Simulation summary

ωB97X-D3(BJ) predicts that gaseous Ru(NH2)(hfac)(CO)2⁻ (doublet, anion of: amidodicarbonyl(hexafluoroacetylacetonato)ruthenium) has a Ru Hirshfeld charge of 0.32 e, a Hirshfeld charge of the amido ligand of -0.33 e, a Hirshfeld charge on the hexafluoroacetylacetonato ligand of -0.60 e, a lowest CO ligand charge (Hirshfeld) of -0.21 e, a most positive carbonyl ligand charge (Hirshfeld) of -0.19 e and a Hirshfeld spin density on Ru of 0.89.
ωB97X-D3(BJ) predicts that gaseous Ru(vtms)(CO)3⁻ (doublet, rearranged, anion of: tricarbonyl(vinyltrimethylsilane)ruthenium) has a Ru Hirshfeld charge of 0.21 e and a Hirshfeld spin density on Ru of 0.56.